Computed values

Formula, Symmetry, Theory, "Electron-phonon coupling λ, with spin-orbit coupling"
La2PbSe, P4/mmm, "linear response in PBEsol, with spin-orbit coupling", 0.13
OsSb3, Im-3, "linear response in PBEsol, with spin-orbit coupling", 0.99